First-principles data

formula  symmetry  method  absorption threshold for vertical transitions at α = 1 μm⁻¹ [eV]  theoretical onset energy in excess of the band gap Eg [eV]  absorption threshold for vertical transitions at α = 10 μm⁻¹ [eV]  direct absorption coefficient at 589 nm [per μm]  ideal solar conversion efficiency of a 0.5 micron thick PV cell without phonon-assisted absorption [%]
TlIn2UI6  #146  r²SCAN+U shifted to the HSE06 gap  2.82  0.14  3.03  0.00  6.2